| formula | symmetry | method | result |
|---|---|---|---|
| CsAgPuBr5 | C2/c | r2SCAN+rVV10 | Pu local moment 4.81 Bohr magnetons |
| KMnTiCl6 | C2/c | r2SCAN+U+rVV10 | Mn local moment 4.48 Bohr magnetons; Ti local moment 0.85 Bohr magnetons |
| K6TaAs4 | P63mc | r2SCAN+rVV10 | Ta local moment -0.08 Bohr magnetons |
| CeYAs2 | R-3m | r2SCAN+rVV10 | Ce local moment 0.89 Bohr magnetons |
| Ag2CuAlS4 | I-4 | r²SCAN | Cu local moment 0.11 Bohr magnetons; S local moment 0.05 Bohr magnetons |
| Eu(H2SO4)2(HSO4)2 | P-1 | r2SCAN+rVV10 | Eu local moment 6.77 Bohr magnetons |
| NiRh2Cu | P4mm | r²SCAN | Ni local moment 0.76 Bohr magnetons |
| EuHf(BO3)2 | R-3 | r²SCAN | Eu local moment 6.79 Bohr magnetons |
| BaSrCa2In2 | P-3m1 | r²SCAN | Ba local moment 0.13 Bohr magnetons; Sr local moment 0.09 Bohr magnetons; Ca local moment 0.07 Bohr magnetons; In local moment 0.16 Bohr magnetons |
| Pb2PuCl8 | C2/m | r2SCAN+rVV10 | Pu local moment 3.83 Bohr magnetons |
| RbSn2VBr8 | P-1 | r2SCAN+U+rVV10 | V local moment 1.88 Bohr magnetons |
| Na3In3IrO8 | R-3m | r²SCAN | Ir local moment 0.51 Bohr magnetons |
| CH4EuNaO7P2 | P21/c | r2SCAN+rVV10 | Eu local moment 5.95 Bohr magnetons |
| Cu2MnAsO6 | P1 | r2SCAN+U | Mn local moment 3.96 Bohr magnetons |
| Rh3Pd2Pt3 | C2/m | r²SCAN | Pd local moment 0.34 Bohr magnetons |
| Mn2FePd5 | I4/mmm | r²SCAN | Mn local moment 4.12 Bohr magnetons; Fe local moment -3.48 Bohr magnetons |